Compound & System & Theory & Remark & Result \\
\hline
amorphous SiO2 with 4.1 OH per nm² & reaction O-[C5H13O2Si]* + Ru(EtCp)2 → O-Ru(EtCp)* + [C5H13O2Si]EtCp (Ru(EtCp)2 = bis(ethylcyclopentadienyl)ruthenium) at a full inhibitor layer of trimethoxy(propyl)silane (bound by Si(nPr)(OMe)3 + H* → SiC5H13O2* + CH4O; 2.8 per nm²), 1.45 nm² cell & ωB97M-V//r²SCAN+rVV10 & not checked against measurements; from a constrained structure, not a true saddle; one patch of a glass that a learned potential made; the slab has a lower form & ΔE‡ relative to the separated reactants 4.97 eV; activation barrier from the adsorbed state 5.70 eV \\
clean Ru(0001) surface & reaction Hf(NEtMe)4 → Hf(NEtMe)3* + NEtMe* (Hf(NEtMe)4 = tetrakis(ethylmethylamido)hafnium) at a full inhibitor layer of bis(dimethylamino)dimethylsilane (bound by SiMe2(NMe2)2 → SiC6H17N2* + ½ H2; 1.9 per nm²), 1.57 nm² cell & optB88-vdW//r²SCAN+rVV10 & not checked against measurements; an unconfirmed saddle; the inhibitors move aside, over an unknown barrier & ΔE‡ relative to the separated reactants 2.22 eV; activation barrier from the adsorbed state 3.27 eV; ΔETS, inhibited minus uninhibited surface, each at its best site 4.53 eV \\
bare Mo(110) & reaction MoO2(acac)2 → C10H13MoO6* + H* (by C-H scission; MoO2(acac)2 = bis(acetylacetonato)dioxomolybdenum) at a full inhibitor layer of aniline (bound by aniline → C6H6N* + ½ H2; 2.6 per nm²), less one molecule per cell,, 1.54 nm² cell & optB88-vdW//r²SCAN+rVV10 & not checked against measurements & ΔE‡ relative to the separated reactants -3.87 eV; activation barrier from the adsorbed state 1.23 eV; ΔETS, inhibited minus uninhibited surface, each at its best site 1.86 eV; reaction energy from the separated reactants to the adsorbed products -4.74 eV \\
pristine (100) surface of TiN & reaction Ru(EtCp)(dmpd) → Ru(EtCp)* + dmpd* (Ru(EtCp)(dmpd) = (2,4-dimethylpentadienyl)(ethylcyclopentadienyl)ruthenium) at a full inhibitor layer of butanethiol (bound by BuSH → C4H9S* + ½ H2; 5.6 per nm²), 1.78 nm² cell & optB88-vdW//r²SCAN+rVV10 & not checked against measurements; a surface atom is drawn up, over an unknown barrier; its electronic state is in doubt; the inhibitors move aside, over an unknown barrier; the reference layer relaxed to a lower form; the top may be a constrained point on the way into the layer & ΔE‡ relative to the separated reactants 7.72 eV; ΔETS, inhibited minus uninhibited surface, each at its best site 7.73 eV \\
amorphous Si3N4 with 4.3 NH2 and 4.3 NH per nm² & reaction N-H* + HfCl4 → N-HfCl3* + HCl at a full inhibitor layer of HCOOH (bound by HCOOH + NH2* → CHO2* + NH3; 4.3 per nm²), 1.16 nm² cell & HSE06-D3(BJ)//r²SCAN+rVV10 & not checked against measurements; its edge-sharing tetrahedra may be unusually reactive; one patch of a glass that a learned potential made; the slab has a lower form & ΔE‡ relative to the separated reactants 0.08 eV; activation barrier from the adsorbed state 1.75 eV; ΔETS, inhibited minus uninhibited surface, each at its best site 1.58 eV; reaction energy from the separated reactants to the separated products 0.01 eV \\
clean W(110) surface & reaction Ru(tmm)(CO)3 → Ru(tmm)(CO)3* (between the inhibitors; Ru(tmm)(CO)3 = tricarbonyl(trimethylenemethane)ruthenium) at a full inhibitor layer of (dimethylamino)trimethylsilane (bound by SiMe3(NMe2) → SiC5H14N* + ½ H2; 2.0 per nm²), 1.48 nm² cell & optB88-vdW//r²SCAN+rVV10 & not checked against measurements; the top may be a constrained point on the way into the layer & ΔE‡ relative to the separated reactants 1.20 eV; activation barrier from the adsorbed state 1.72 eV \\
a-Ta2O5 slab with 4.7 surface OH per nm² & reaction O-H* + Ru(EtCp)2 → O-Ru(EtCp)* + EtCpH (Ru(EtCp)2 = bis(ethylcyclopentadienyl)ruthenium) at a full inhibitor layer of butanethiol (bound by BuSH + OH* → C4H9S* + H2O; 3.1 per nm²), 1.27 nm² cell & rev-vdW-DF2//r²SCAN+rVV10 & not checked against measurements; from a constrained structure, not a true saddle; one patch of a glass that a learned potential made; the slab has a lower form & ΔE‡ relative to the separated reactants 0.70 eV; activation barrier from the adsorbed state 1.41 eV; ΔETS, inhibited minus uninhibited surface, each at its best site 0.42 eV \\
amorphous Al2O3 with 7.2 OH per nm² & reaction [C5H7O2]* + Hf(NMe2)4 → NMe2* + [C5H7O2]Hf(NMe2)3* (Hf(NMe2)4 = tetrakis(dimethylamido)hafnium) at a full inhibitor layer of acetylacetone (enol) (bound by Hacac + OH* → C5H7O2* + H2O; 3.6 per nm²), 1.11 nm² cell & r²SCAN+rVV10 & not checked against measurements; a higher saddle may lie on the way; from a constrained structure, not a true saddle; one patch of a glass that a learned potential made; the slab has a lower form & ΔE‡ relative to the separated reactants 0.77 eV; activation barrier from the adsorbed state 1.50 eV \\
amorphous phase of Zr2Al2O7 & reaction Al-O + H2O → Al-OH + H-O of one molecule with one Al-O bond, at one 1.81 Å bond picked as typical, with the attacked Al bonded to 5 O, and the leaving O to 1 Al and 2 Zr at angles of 112° and 133° to the bond & r²SCAN on r²SCAN+rVV10 geometries & barely checked against measurements; a learned potential made the glass; other bonds change too; probably about 0.2 eV too low, to judge by coupled cluster on molecules; the search is unsure in glasses with a metal; the attacked bond doesn't fully break; a higher saddle may lie on the way & ΔE‡ (relative to the separated gas molecule and glass) 1.39 eV \\
amorphous phase of Hf2Si2O5N2 & reaction Si-O + HF → Si-F + H-O of one molecule with one Si-O bond, at one 1.64 Å bond picked for a low transition state and for a low product, with the attacked Si bonded to 3 O and 1 N, and the leaving O to 1 Si and 2 Hf at angles of 90° and 138° to the bond & PBE0-D3(BJ) on r²SCAN+rVV10 geometries & barely checked against measurements; a learned potential made the glass; other bonds change too; probably about 0.2 eV too low, to judge by coupled cluster on molecules; the search is unsure in glasses with a metal; the attacked bond doesn't fully break & ΔE‡ (relative to the separated gas molecule and glass) -0.31 eV; energy barrier relative to the most stable pre-reaction complex at the bond 0.17 eV \\
phosphosilicate glass with one P to eight Si (modelled as Si32P4O74) & reaction P-O + HF → P-F + H-O of one molecule with one P-O bond, lowest found in a search over such bonds & PBE0-D3(BJ) on r²SCAN+rVV10 geometries & barely checked against measurements; the glass is a bond-switching model; probably about 0.2 eV too low, to judge by coupled cluster on molecules; a higher saddle may lie on the way; the H passes by way of another atom & ΔE‡ (relative to the separated gas molecule and glass) 0.54 eV \\
amorphous phase of HfO2 & reaction Hf-O + H2 → Hf-H + H-O of one molecule with one Hf-O bond, at one 2.35 Å bond picked for a low transition state, with the attacked Hf bonded to 6 O, and the leaving O to 3 Hf at angles of 101° and 139° to the bond & r²SCAN on r²SCAN+rVV10 geometries & barely checked against measurements; a learned potential made the glass; probably about 0.2 eV too low, to judge by coupled cluster on molecules; the search is unsure in glasses with a metal & ΔE‡ (relative to the separated gas molecule and glass) 0.92 eV; energy barrier relative to the most stable pre-reaction complex at the bond 0.34 eV \\